Simulation summary

B6Co20V3 (space group Fm-3m), compare: mixture / BEEF-vdW against the same mixture relaxed again / energy in BEEF-vdW above the mixture of its competing phases: 25 meV per atom
Hg2Sr3 (space group P4/mbm), compare: mixture / BEEF-vdW against the same mixture relaxed again / energy in BEEF-vdW above the mixture of its competing phases: -9 meV per atom
CuGe3Sr (space group I4mm), compare: mixture / BEEF-vdW against the same mixture relaxed again / energy in BEEF-vdW above the mixture of its competing phases: 30 meV per atom